Simulation summary

Within DFT-PBEsol, TiSn<sub>3</sub>O<sub>8</sub> [Immm] is found to have a formation energy from the elements of -2.06 eV atom⁻¹.
Within SevenNet-l3i5 (machine-learned potential), K<sub>6</sub>Hg<sub>3</sub>O [C2/m] is found to have a formation energy from the elements of -0.49 eV atom⁻¹.
Within DFT-r2SCAN, SrCdSn<sub>2</sub>O<sub>6</sub> [R3] is found to have a formation energy from the elements of -2.06 eV atom⁻¹.
L-Mg<sub>2</sub>NF was studied in SCAN (remark: doubtful: it includes the strain energy of another functional's geometry), where its formation energy from the elements equals -2.09 eV atom⁻¹.
Within PET-OMat-S (machine-learned potential), Cd<sub>2</sub>Mg<sub>2</sub>SeTe<sub>3</sub> [Pmm2] is found to have a formation energy from the elements of -0.73 eV atom⁻¹.
PtCuAl<sub>2</sub> [Cm] was studied in optB86b-vdW (remark: doubtful: it includes the strain energy of another functional's geometry), where its formation energy from the elements equals -0.58 eV atom⁻¹.
Within SCAN, HfZrIr<sub>4</sub>Ga<sub>2</sub> [Cmmm] (remark: doubtful: it includes the strain energy of another functional's geometry) is found to have a formation energy from the elements of -0.88 eV atom⁻¹.
La<sub>4</sub>Pt<sub>4</sub>MgCd [C2/m] was studied in DFT-r2SCAN, where its formation energy from the elements equals -1.00 eV atom⁻¹.